First-principles data

Ba2Ti4O9F2 (space group C2/m) was studied in r²SCAN, where its electron band mass equals 3.10 m_0.